| compound | case | method | remark | result |
|---|---|---|---|---|
| diamond (C) | substitutional nitrogen dopant (N_{C}), net charge -1 e | HSE06 | from a small supercell, whose images affect the defect strongly | distance from N to C (the 3 nearest C) 1.43 Å; stretching force constant between N and C (the 3 nearest C) 20.9 eV/Å²; distance from N to C (the 4th nearest C) 2.18 Å; stretching force constant between N and C (the 4th nearest C) 13.7 eV/Å² |
| 4H-SiC | nitrogen interstitial defect (N_{i}), 4H polytype, neutral, 1 unpaired electron | r2SCAN | - | distance from N to C (the nearest C) 1.38 Å; stretching force constant between N and C (the nearest C) 35.4 eV/Å²; distance from N to Si (the nearest Si) 1.68 Å; stretching force constant between N and Si (the nearest Si) 23.6 eV/Å²; distance from N to Si (the 2nd nearest Si) 1.71 Å; stretching force constant between N and Si (the 2nd nearest Si) 19.3 eV/Å² |